{"formula": "cubic AlCoSi", "sg": "F-43m", "xc": "DFT-r2SCAN", "mean atoms-in-molecules (AIM) basin volume for Co [Å^3]": 18.4, "mean atoms-in-molecules (AIM) basin volume for Al [Å^3]": 5.5, "mean atoms-in-molecules (AIM) basin volume for Si [Å^3]": 16.6}
{"formula": "trigonal Ag₉Al₄Mg₂", "sg": "P-3m1", "xc": "DFT-r2SCAN", "real permittivity ε′ at 633 nm": -6.2, "optical dielectric constant (imaginary part, 633 nm)": 17}